[r²SCAN+rVV10] low-cristobalite SiO2(101) with 4.9 single silanol groups per square nanometre, reaction O-Ru(C5H5)* + H2 → O-RuH* + CpH (co-reactant's ligand exchange; following O-H* + RuCp2 → O-Ru(C5H5)* + CpH; the grafted Ru is bonded to one O and one OH of the surface), cell cross-section 1.63 nm² parallel to the surface (remark: not checked against measurements): energy of adsorption before reaction, with negative values for bound states = -0.42 eV, overall reaction energy, from separated reactants to separated products = 2.77 eV, reaction energy at the most stable site found, from separated reactants to separated products = 2.68 eV, reaction energy excluding product desorption (separated reactants to adsorbed products) = 0.12 eV, E_des (product) = 2.66 eV
[rev-vdW-DF2//r²SCAN+rVV10] clean Si(001)-2×1 terminated by a monolayer of Ge, reaction PH3(g) → PH2* + H* (dissociative adsorption) at the two atoms of one dimer (bare Ge and bare Ge), cell cross-section 2.36 nm² parallel to the surface (remark: not checked against measurements): energy of adsorption before reaction, with negative values for bound states = -0.89 eV, energy of the product relative to the separated reactants = -1.29 eV
[RPBE//r²SCAN+rVV10] clean Si0.75Ge0.25(001)-(2×1), coherently strained to the Si lattice constant (−1.0%), reaction Si2H6(g) → Si2H5* + H* (dissociative adsorption) at the two atoms of one dimer (bare Si and bare Si), cell cross-section 2.36 nm² parallel to the surface (remark: not checked against measurements; one random arrangement of the alloy): energy of adsorption before reaction, with negative values for bound states = 0.21 eV, energy of the product relative to the separated reactants = -1.50 eV
[ωB97M-V//r²SCAN+rVV10] Si(001)-(2×1)-H surface, one C atom located just below the surface reaction site, reaction SiCl2(g) + H* → SiHCl2* (insertion in a surface bond) at a surface Si atom, cell cross-section 2.36 nm² parallel to the surface (remark: not checked against measurements): energy of adsorption before reaction, with negative values for bound states = -0.45 eV, energy of the product relative to the separated reactants = -1.73 eV
[RPBE//r²SCAN+rVV10] bare (001) face of beta-phase Mo2N, etch step HCl(g) → Cl (on 1 Mo) + H (on 1 N) (HCl splitting its H-Cl bond, starting over Mo and N), simulation cell with a 1.44 nm² cross-section parallel to the surface (remark: not checked against measurements; its electronic state is in doubt; r2SCAN+rVV10's magnetism here may be an artefact; the surface is metastable, as it has a lower form): energy of adsorption before the reaction step (negative if bound) = 0.07 eV, E(product) − E(separated reactants) = -0.51 eV
[HSE06-D3(BJ)//r²SCAN+rVV10] amorphous AlOF, ligand transfer F* + HCl → Cl* + HF, which hands Cl to a top Al atom (originally bonded to 4 F and 2 O), simulation cell with a 1.39 nm² cross-section parallel to the surface (remark: not checked against measurements; one site of one small amorphous model; the starting site has a lower form): energy of adsorption before the reaction step (negative if bound) = -0.64 eV, net reaction energy including product desorption, relative to the separated reactants = 0.19 eV, E(adsorbed products) − E(separated reactants) = -0.26 eV, reaction energy of the product desorption step = 0.45 eV
[r²SCAN+rVV10] H-covered Si(001)-2×1, reaction SiCl2(g) + H* → SiHCl2* (insertion in a surface bond) at a surface Si atom, 2.36 nm² cell (remark: not checked against measurements): energy of adsorption before reaction, with negative values for bound states = -0.63 eV, energy of the product relative to the separated reactants = -2.03 eV
[r²SCAN+rVV10] clean Si(001)-2×1, with one P atom just under the site, reaction Si2H6(g) → Si2H5* + H* (dissociative adsorption) at the two atoms of one dimer (bare Si and bare Si), 2.36 nm² cell (remark: not checked against measurements): energy of adsorption before reaction, with negative values for bound states = -0.61 eV, energy of the product relative to the separated reactants = -2.49 eV
[r²SCAN+rVV10] uncovered MgO (100) crystal face, etch step CF3I(g) → CF3 (on 2 Mg and 1 O) + I (on 2 Mg) (CF3I breaking its C-I bond), computational cell spanning 1.41 nm² in the surface plane (remark: not checked against measurements): energy change on adsorption of the intact reactant (negative if bound) = -0.45 eV, E(product) − E(separated reactants) = -1.66 eV
[ωB97M-V//r²SCAN+rVV10] AlN(10-10) surface terminated by one NH2 per top-layer Al and one H per top-layer N, reaction N-H* + AlCl3 → N-AlCl2* + HCl (first ligand exchange), cell cross-section 0.93 nm² parallel to the surface (remark: not checked against measurements): energy of adsorption before reaction, with negative values for bound states = -2.50 eV, overall reaction energy, from separated reactants to separated products = -1.06 eV, reaction energy at the most stable site found, from separated reactants to separated products = -1.62 eV, reaction energy excluding product desorption (separated reactants to adsorbed products) = -2.16 eV, E_des (product) = 1.11 eV
[r²SCAN+rVV10] hydroxylated (-111) surface of monoclinic HfO2, bearing 2.3 terminal and 2.3 bridging OH groups per square nanometre, reaction O-H* + RuCp2 → O-Ru(C5H5)* + CpH (first ligand exchange), cell cross-section 1.31 nm² parallel to the surface (remark: not checked against measurements; the reference surface relaxed to a lower form): energy of adsorption before reaction, with negative values for bound states = -0.80 eV, overall reaction energy, from separated reactants to separated products = 2.17 eV, reaction energy at the most stable site found, from separated reactants to separated products = 0.76 eV, reaction energy excluding product desorption (separated reactants to adsorbed products) = 0.55 eV, E_des (product) = 1.62 eV
[HSE06-D3(BJ)//r²SCAN+rVV10] amorphous Ta2O5 with an areal OH density of 4.7 groups/nm², reaction O-H* + Ti(OiPr)4 → O-Ti(OiPr)3* + iPrOH (first ligand exchange), cell cross-section 1.27 nm² parallel to the surface (remark: not checked against measurements; one patch of a glass that a learned potential made): energy of adsorption before reaction, with negative values for bound states = -2.36 eV, overall reaction energy, from separated reactants to separated products = -1.21 eV, reaction energy at the most stable site found, from separated reactants to separated products = -1.70 eV, reaction energy excluding product desorption (separated reactants to adsorbed products) = -2.12 eV, E_des (product) = 0.91 eV
[RPBE//r²SCAN+rVV10] clean amorphous InGaZnO4 surface, etch step SF4(g) → F (on 1 Ga) + SF3 (on 1 O) (SF4 breaking its S-F bond), computational cell spanning 1.16 nm² in the surface plane (remark: not checked against measurements; one patch of a glass that a learned potential made): energy change on adsorption of the intact reactant (negative if bound) = 0.06 eV, E(product) − E(separated reactants) = -0.77 eV
[RPBE//r²SCAN+rVV10] monolayer MoS2, with one top S in 16 missing, etch step HCl(g) → Cl (on 1 Mo) + H (on 2 Mo) (HCl splitting its H-Cl bond, starting over Mo and S), simulation cell with a 1.40 nm² cross-section parallel to the surface (remark: not checked against measurements): energy of adsorption before the reaction step (negative if bound) = 0.11 eV, E(product) − E(separated reactants) = 0.77 eV
[rev-vdW-DF2//r²SCAN+rVV10] TiN(111), with a full layer of NH in the places of the next N, reaction N-H* + MoO2Cl2 → N-MoO2Cl* + HCl (first ligand exchange), cell cross-section 0.93 nm² parallel to the surface (remark: not checked against measurements; the path was followed in a higher electronic state): energy of adsorption before reaction, with negative values for bound states = -0.90 eV
[RPBE//r²SCAN+rVV10] hydrogen-passivated Ge(100)-2×1 surface with one hydrogen atom on each dimer atom, etch step (*Ge)GeF3 + H2O(g) → *GeH + GeF3(OH)(g) (H2O breaking the last Ge-Ge back bond; once the site has reacted with 2 HF), computational cell spanning 1.28 nm² in the surface plane (remark: not checked against measurements): energy change on adsorption of the intact reactant (negative if bound) = 0.02 eV
[HSE06-D3(BJ)//r²SCAN+rVV10] hydroxylated rutile SnO2 (110) surface with terminal and bridging OH densities of 4.7 and 4.7 nm⁻² respectively, reaction O-H* + SnI4 → O-SnI3* + HI (first ligand exchange), cell cross-section 1.29 nm² parallel to the surface (remark: not checked against measurements; sensitive to the slab's thickness): energy of adsorption before reaction, with negative values for bound states = -0.90 eV
[rev-vdW-DF2//r²SCAN+rVV10] CoCl2(10-14) slab, ligand transfer Cl* + Zn(C2H5)2 → C2H5* + ZnCl(C2H5), which hands C2H5 to a top Co atom (originally bonded to 5 Cl), simulation cell with a 1.49 nm² cross-section parallel to the surface (remark: not checked against measurements): energy of adsorption before the reaction step (negative if bound) = -0.71 eV, overall reaction energy for the lowest-energy surface structure found, separated reactants to separated products = -0.43 eV
[ωB97M-V//r²SCAN+rVV10] otherwise adsorbate-free GaN(10-10) surface, reaction NH3(g) + CH3* → NH2* + CH4(g) (exchange with a surface group; the molecule's H atom bonds to the surface group's C atom, and the rest of the molecule stays on the surface) at a surface Al atom next to N, H adsorbed on a neighbouring N atom, 1.32 nm² slab cell (remark: not checked against measurements): energy of adsorption before reaction, with negative values for bound states = -1.70 eV, overall reaction energy, from separated reactants to separated products = -0.84 eV, reaction energy excluding product desorption (separated reactants to adsorbed products) = -1.13 eV, E_des (product) = 0.29 eV
[r²SCAN+rVV10] fluorinated bixbyite Y2O3(111) surface with 3.1 bridging F/nm², etch step *YF2 + HCl(g) → *YF2-Cl + H (on 1 O) (HCl splitting its H-Cl bond), computational cell spanning 1.94 nm² in the surface plane (remark: not checked against measurements): energy change on adsorption of the intact reactant (negative if bound) = -0.42 eV, E(product) − E(separated reactants) = -1.80 eV
[HSE06-D3(BJ)//r²SCAN+rVV10 with a ωB97M-V cluster correction] β-Si3N4(0001) with 6.0 NH2 and 6.0 NH per nm², etch step (*N)2(*NH)SiCl + HF(g) → (*N)2SiClF···*NH2 (HF adding across the Si-N back bond (to *NH)), 1.50 nm² cell (remark: not checked against measurements): energy change on adsorption of the intact reactant (negative if bound) = -0.71 eV, E(product) − E(separated reactants) = 0.31 eV
[rev-vdW-DF2//r²SCAN+rVV10] H-terminated In0.5Ga0.5P(001)-(2×2), reaction AsH3(g) + H* → AsH2* + H2(g) (exchange with a surface group; the molecule's H atom bonds to the surface group's H atom, and the rest of the molecule stays on the surface) at a surface P atom, 1 H atom per dimer, A_cell = 1.28 nm² (remark: not checked against measurements; one random arrangement of the alloy): energy of adsorption before reaction, with negative values for bound states = -0.29 eV, overall reaction energy, from separated reactants to separated products = 0.28 eV, reaction energy excluding product desorption (separated reactants to adsorbed products) = 0.24 eV, E_des (product) = 0.04 eV
[ωB97M-V//r²SCAN+rVV10] adsorbate-free GaP(001) in the 2×4 mixed-dimer structure, reaction Zn(CH3)2(g) → ZnCH3* + CH3* (dissociative adsorption; ZnCH3 goes to the P atom and CH3 to the Ga atom) at the two atoms of one dimer (bare Ga and bare P), cell cross-section 2.36 nm² parallel to the surface (remark: not checked against measurements): energy of adsorption before reaction, with negative values for bound states = -0.57 eV, energy of the product relative to the separated reactants = -1.42 eV
[HSE06-D3(BJ)//r²SCAN+rVV10] fluorinated β-Ga2O3(010), with 11.6 F per nm², ligand transfer F* + AlCl(CH3)2 → CH3* + AlFCl(CH3), which hands CH3 to a top Ga atom (originally bonded to 3 F and 2 O; already with 1 CH3 in place of as many F), 1.37 nm² cell (remark: not checked against measurements; the surface is metastable, as it has a lower form): energy of adsorption before the reaction step (negative if bound) = -1.93 eV, E(adsorbed products) − E(separated reactants) = -0.63 eV